First-principles data

r2SCAN run on monoclinic HfO2 (P21/c), S on O's site next to Sc on Hf's site (remark: the host may rearrange around S_O–Sc_Hf(+7); S_O–Sc_Hf(+7) may not be converged; a level of S_O–Sc_Hf may be missing) finished: metastable (6+/7+) defect level above the top of the valence band = 0.69 eV